First-principles data

We ran HSE06 on a neutral vacancy on the tungsten sublattice (site 2 of 2) in W2Ir5Pt [Amm2, #38] (32-atom host supercell) and found that its D(E) averaged from about 0.4 eV below to about 0.4 eV above EF is 0.429 states/eV per atom.
We ran vdW-DF on the (11-20) surface of Sr2P [R-3m] (11.1 Å film) and found that its calculated band gap is 0.00 eV.
We ran PBEsol on the (11-20) surface of CsKZn2As2 [P-3m1] (6.3 Å film) and found that its surface energy per unit area is 0.45 J/m².
When the (010) surface of Ru3CuAl8 [Immm] (12.5 Å film) is calculated with HSE06 (remark: doubtful), the WF is 3.34 eV.
When Na2PbCdCl6 [R3, #146] is calculated with r²SCAN, the calculated widest gap in the density of states around EF is 3.971 eV and the calculated energy of the lowest unoccupied state relative to the highest occupied state is 3.971 eV.
We ran r2SCAN+rVV10 on an antimony substitutional on lead in MgPbBr4 [P2/m, #10] (site fraction 1/4) and found that its substitution energy is 2.52 eV.
When a neutral Al vacancy (next to 2 As and 2 Sb) in InAl3As2Sb2 [P-4m2] (32-atom cell, from the pure elements) is calculated with PET-MAD-S 1.6 (machine-learned potential), the formation energy is 3.26 eV.
When the (101) facet of Hg2SiS4 [I-42m, #121] (d_slab = 15.1 Å) is calculated with PBEsol, the EA is 4.73 eV.
We ran PET-MAD-S 1.6 (machine-learned potential) on a nitrogen substitutional on sulfur (site 1 of 2) in Pt2SSe2Te [Cm, #8] (site fraction 1/6) (remark: doubtful: it includes the strain energy of another functional's geometry) and found that its substitution energy is 3.65 eV.
We ran HSE06 on a calcium substitutional on lanthanum in rhombohedral perovskite LaNiO3 (site fraction 1/8) (remark: doubtful: it includes the strain energy of another functional's geometry) and found that its substitution energy is 3.40 eV.
When a sodium substitutional on zirconium (8-fold site) in ZrNiCuAl [P-6m2, #187] (site fraction 1/8) is calculated with PBEsol+DMFT, the largest long-lived d-shell local moment in the paramagnetic state is 0.085 μ_B and the largest unscreened (instantaneous) d-shell local moment is 1.010 μ_B.
We ran HISS on the (10-10) facet of Sr3RhIn3Sn2 [P-62m, #189] (d_slab = 6.7 Å) and found that its D(E) averaged from about 0.2 eV below to about 0.2 eV above EF is 0.879 states/eV per atom.
We ran r²SCAN on a (100) film of LaZnAs2 (about 8 Å thick (on the ordered crystal's own axes), with Ag for the outermost Zn) and found that its D(E) averaged from about 0.2 eV below to about 0.2 eV above EF is 0.504 states/eV per atom.
We ran PET-OMat-S (machine-learned potential) on the (110) facet of TaW2Mo [F-43m, #216] (d_slab = 9.0 Å) and found that its surface energy per unit area is 2.98 J/m².
We ran HISS on Pb substituting for In in Hf2Au2In [P42/mnm] (1 in 8) and found that its D(E) averaged from about 0.4 eV below to about 0.4 eV above EF is 0.406 states/eV per atom.
When Li2TiF6 [P-31m] is calculated with PBEsol, the unit-cell edge length a is 4.876 angstrom, the cell length c is 4.429 angstrom, the density ρ is 3.200 g/cm³, the avg. NN distance rNN is 1.911 angstrom and the mean Li–neighbor distance (6 nearest neighbors) is 2.016 angstrom. In the lab, Li2TiF6 (P-31m) shows a = 4.88, c = 4.55 Å (Li2ZrF6 type, high-pressure phase).